DFT results

formula & symmetry & case & method & result & observed \\
\hline
fluorite-type CoSi2 & Fm-3m & neutral B interstitial, 48-atom cell & PBE & density of states within about 0.4 eV of the Fermi level 0.279 states/eV per atom & - \\
Ca$_{4}$Sb$_{2}$Se & P$\bar{6}$m2, No. 187 & (11$\bar{2}$0) surface plane, thickness t = 12.4 Å & PBEsol & mean distance to the nearest neighbour 2.909 Å; distance between the film's outermost nuclei 10.12 Å; shortest distance between two atoms 2.737 Å & - \\
HfN$_{8}$Zr$_{5}$ & R$\bar{3}$m, No. 166 & - & revPBE & formation energy -1.66 eV/atom & - \\
Si (silicon) & R$\bar{3}$m, No. 166 & P$_{Si}$ center, 6.25% P doping, -2% biaxial strain in the (111) plane & PW91 & theoretical gap between filled and empty levels 0.000 eV & - \\
Al$_{2}$AsP & R3m, No. 160 & (11$\bar{2}$0) surface plane, thickness t = 7.9 Å & SCAN & electron affinity 4.26 eV & - \\
Hg$_{4}$Se$_{5}$Zn & R3m, No. 160 & Au$_{Hg}$ center (site 4 of 4), x_Au = 8.33% & PBE & lattice constant a 4.343 Å; lattice constant c 53.23 Å; mean distance from the doped site to its 4 nearest neighbours 2.592 Å; change in volume per atom -1.169 % & - \\
In4GaP5 & Cm & Zn substituting for In (site 4 of 4), 1 in 12 & r2SCAN+rVV10 & theoretical widest gap near the Fermi level 0.865 eV; theoretical gap between filled and empty levels 0.000 eV & undoped Ga0.2In0.8P (alloy, F-43m): band gap 1.54 eV (single crystal, 300 K, direct, absorption) \\
anti-PbCl2-type rubidium sulfide & - & (010) surface plane, thickness t = 5.0 Å & SCAN & ionization energy 2.22 eV & - \\